Simulation summary

| formula | case | theory | remark | result |
|---|---|---|---|---|
| SiN on the Si-terminated (10-12) surface of TaSi2 | - | rev-vdW-DF2 | - | net Bader charge on the adsorbate -1.24 e; work function change on adsorption (one adsorbate per 1.53 nm²) -0.07 eV; highest harmonic wavenumber of the adsorbate 719 cm-1 |
| hydroxylated (-111) face of monoclinic-phase HfO2 bearing 2.3 terminal and 2.3 bridging OH groups per square nanometer | surface Hf atom (bonded to 7 O; 2.2 Å below the surface's top heavy atom; one of 3 alike) | HSE06 ΔSCF on r2SCAN+rVV10 geometries | its lab check passed, but had no case like this; its calibration, in a metal, may not carry over; less sure for a transition metal in a compound | core-level Hf 4f7/2 binding energy (from the vacuum level, calibrated to one measured line) 21.58 eV |